First-principles data

| crystal | system | functional | remark | decades of uptake selectivity, TiN(100) over Si3N4, at 150 °C | decades of uptake selectivity, TiN(100) over Si3N4, at 250 °C | decades of uptake selectivity, TiN(100) over Si3N4, at 350 °C |
|---|---|---|---|---|---|---|
| uncovered TiN(100) vs. amorphous Si3N4 functionalized with NH2 at 4.3/nm² and NH at 4.3/nm² | initial uptake of (2,4-dimethylpentadienyl)(ethylcyclopentadienyl)ruthenium after the inhibitor acetic acid (100 Pa; a layer with a one-molecule gap in each cell wherever it stays), precursor at 10 Pa | transition-state theory on r2SCAN+rVV10 (no better than guessing on published processes) | this method missed its lab check on sticking probabilities; first steps on ideal surfaces, not a film's selectivity; one patch of a glass that a learned potential made; the slab has a lower form; this approach missed its lab check on selectivity; uptake on Si3N4 is rough; uptake on TiN(100) is rough | 0.3 | 0.3 | 0.1 |